First-principles data

Formula, Symmetry, System, Method, Remark, Result
PtMoNbTi, F-43m, at the lattice parameters of TiNbMoCo, DFT (LDA), -, average DOS within approximately ±0.2 eV of the Fermi level 0.896 states/eV per atom; ⟨v_F⟩ 3.551 10⁵ m/s
titanium (Ti), Fddd, -, TM, -, average DOS within approximately ±0.2 eV of the Fermi level 2.060 states/eV per atom; ⟨v_F⟩ 2.282 10⁵ m/s
TiNi3Cu2, P4/mmm, -, DFT (r2SCAN), -, "average DOS within approximately ±0.2 eV of the Fermi level 0.481 states/eV per atom; direction-averaged ω_p 3.166 eV; in-plane Drude plasma frequency 3.472 eV; Drude plasma energy ħω_p along the c axis 2.441 eV; (ρλ)_avg over directions 17.30 10⁻¹⁶ Ω m²; bulk resistivity × MFP, basal plane 14.58 10⁻¹⁶ Ω m²"
InRh2Fe, Fm-3m, -, DFT (PBEsol), -, average DOS within approximately ±0.2 eV of the Fermi level 1.094 states/eV per atom; ⟨v_F⟩ 1.795 10⁵ m/s; spin polarization P close to the Fermi level -83.15 %; maximum site-projected spin moment 3.272 μ_B
In2NiIrMg4, P-6m2, -, DFT (LDA), -, average DOS within approximately ±0.2 eV of the Fermi level 0.542 states/eV per atom
Al2Ni, Cmmm, -, hybrid DFT (HSE06), -, average DOS within approximately ±0.2 eV of the Fermi level 0.321 states/eV per atom
Ti6P, P-31m, -, r²SCAN+rVV10, -, average DOS within approximately ±0.2 eV of the Fermi level 0.582 states/eV per atom
La4O, Pm-3m, -, hybrid DFT (HSE06), -, average DOS within approximately ±0.2 eV of the Fermi level 0.846 states/eV per atom
Ba4PtP, P2/m, -0.5% biaxial strain in the (010) plane, rSCAN, -, average DOS within approximately ±0.2 eV of the Fermi level 0.636 states/eV per atom
Pd4Ni, Immm, on the lattice of Rh4Ni, DFT (r2SCAN), -, average DOS within approximately ±0.2 eV of the Fermi level 1.066 states/eV per atom; spin polarization P close to the Fermi level -66.21 %; maximum site-projected spin moment 1.083 μ_B
CdScLaMg, F-43m, "+2% [100] uniaxial strain, lateral dimensions fixed", hybrid DFT (HSE06), -, average DOS within approximately ±0.2 eV of the Fermi level 0.856 states/eV per atom; ⟨v_F⟩ 3.105 10⁵ m/s; strain energy per atom 3.237 meV/atom; uniaxial stress (tension positive) 1.887 GPa
ZnTa4GeC2, P-6m2, -, DFT (PBEsol), -, average DOS within approximately ±0.2 eV of the Fermi level 0.412 states/eV per atom; G_VRH 107.8 GPa; Young's modulus (Voigt–Reuss–Hill average) 275.1 GPa; elastic tensor component C11 332.4 GPa; elastic tensor component C12 130.6 GPa; elastic tensor component C13 158.5 GPa
GeSi6C, P3m1, +1.5% biaxial (0001) strain at constant perpendicular cell length, DFT (PBEsol), -, average DOS within approximately ±0.2 eV of the Fermi level 0.105 states/eV per atom; strain energy per atom 5.474 meV/atom; direction-averaged in-plane stress σ_ip (positive for tension) 3.190 GPa
ZnVSc2, P4/mmm, at the lattice parameters of Sc2NbZn, hybrid DFT (HSE06), -, average DOS within approximately ±0.2 eV of the Fermi level 0.651 states/eV per atom
YScGa2N4, P4/mmm, -, hybrid DFT (HSE06), -, average DOS within approximately ±0.2 eV of the Fermi level 0.023 states/eV per atom; G_VRH 138.2 GPa; Young's modulus (Voigt–Reuss–Hill average) 336.0 GPa; elastic tensor component C11 347.1 GPa; elastic tensor component C12 118.5 GPa; elastic tensor component C13 122.8 GPa
Ba2ScTiO6, Fm-3m, -, DFT (PBEsol), -, average DOS within approximately ±0.2 eV of the Fermi level 0.684 states/eV per atom; G_VRH 83.66 GPa; Young's modulus (Voigt–Reuss–Hill average) 211.9 GPa; elastic tensor component C11 277.4 GPa; elastic tensor component C12 88.31 GPa; elastic tensor component C44 77.10 GPa
Al2Ga2PN3, R3m, -, DFT (LDA), -, average DOS within approximately ±0.2 eV of the Fermi level 0.105 states/eV per atom
Ca2CuSi, Fm-3m, -, vdW-DF-cx, -, average DOS within approximately ±0.2 eV of the Fermi level 0.451 states/eV per atom; ⟨v_F⟩ 5.100 10⁵ m/s
AlCu2Hf, P6_3/mmc, -, DFT (LDA), -, average DOS within approximately ±0.2 eV of the Fermi level 0.339 states/eV per atom
KNi2Se2, I4/mmm, at 4 GPa, hybrid DFT (HSE06), doubtful: it relaxed to a cell whose proportions differ from the given one's by over 8%, average DOS within approximately ±0.2 eV of the Fermi level 0.612 states/eV per atom
MoHf2N, Immm, -, DFT (LDA), -, average DOS within approximately ±0.2 eV of the Fermi level 0.660 states/eV per atom; ⟨v_F⟩ 3.070 10⁵ m/s
ZnAuNiSr, R3m, -, DFT (r2SCAN), -, average DOS within approximately ±0.2 eV of the Fermi level 0.426 states/eV per atom; ⟨v_F⟩ 5.725 10⁵ m/s
LiAgRh4, Pmmm, -, DFT (PBEsol), -, average DOS within approximately ±0.2 eV of the Fermi level 1.180 states/eV per atom
Rh3Ti2Mg, P4/mmm, -, hybrid DFT (HSE06), -, average DOS within approximately ±0.2 eV of the Fermi level 0.523 states/eV per atom